With r²SCAN, we obtain for He bound to a monovacancy in titanium (P6$_{3}$/mmc) (exposed to He at a partial pressure of 1 bar, vacancy population equilibrated, in the absence of compound formation) (remark: not checked against measurements) a log10 of the solubility in He atoms per host atom (100 °C) of -58.0, a log10 of the solubility in He atoms per host atom (400 °C) of -34.3 and a log10 of the solubility in He atoms per host atom (800 °C) of -23.3.
With RPBE on rescaled r²SCAN geometries, we obtain for interstitial He in Ni3Si (Pm-3m) (under 1 bar of He, if no compound forms) (remark: not checked against measurements) a log10 of the solubility in He atoms per host atom (100 °C) of -74.7, a log10 of the solubility in He atoms per host atom (400 °C) of -44.1 and a log10 of the solubility in He atoms per host atom (800 °C) of -29.9.
With PBEsol on rescaled r²SCAN geometries, we obtain for He bound to a monovacancy in tantalum (P4$_{2}$/mnm) (the lowest of the inequivalent Ta sites, vacancies in equilibrium, under 1 bar of He, if no compound forms) (remark: not checked against measurements) a log10 of the solubility in He atoms per host atom (100 °C) of -69.8, a log10 of the solubility in He atoms per host atom (400 °C) of -41.5 and a log10 of the solubility in He atoms per host atom (800 °C) of -28.3.